Computed values

Crystal  System  Functional  Remark  Result
MoO<sub>2</sub>Br<sub>2</sub>(ads) → MoOBr<sub>2</sub>(ads) + O(ads) on the Mo(110) surface  -  harmonic transition-state theory on optB88-vdW//rev-vdW-DF2  the same calculation in rev-vdW-DF2 missed its lab check on barriers; it probably has a faster way to split; further bonds break past the saddle  log10 of the forward rate constant in s⁻¹ at 200 °C 9.0; log10 of the forward rate constant in s⁻¹ at 300 °C 9.6; log10 of the forward rate constant in s⁻¹ at 400 °C 10.1; base-10 logarithm of the per-site reverse rate constant in s⁻¹ at 300 °C and unit coverages 8.2; common logarithm of the reaction probability per molecule striking the surface from the gas at 300 °C 0.0
CHCHCHCHCH + O → CHCHCHCHC + OH reaction with all species adsorbed on Ru(0001)  -  harmonic transition-state theory on rev-vdW-DF2  this method missed its lab check on barriers  log10 of the forward rate constant in site⁻¹ s⁻¹ at 200 °C and unit coverages -0.4; log10 of the forward rate constant in site⁻¹ s⁻¹ at 300 °C and unit coverages 2.0; log10 of the forward rate constant in site⁻¹ s⁻¹ at 400 °C and unit coverages 3.7; base-10 logarithm of the per-site reverse rate constant in s⁻¹ at 300 °C and unit coverages 3.9
reaction Ir(cod)* → Ir(cyclo[CCH2CH2CHCHCH2CH2CH])* + H* on Ir(111)  cod: 1,5-cyclooctadiene  harmonic transition-state theory on RPBE//rev-vdW-DF2  -  log10 of the forward rate constant in s⁻¹ at 200 °C 1.1; log10 of the forward rate constant in s⁻¹ at 300 °C 3.0; log10 of the forward rate constant in s⁻¹ at 400 °C 4.3; base-10 logarithm of the per-site reverse rate constant in s⁻¹ at 300 °C and unit coverages 5.5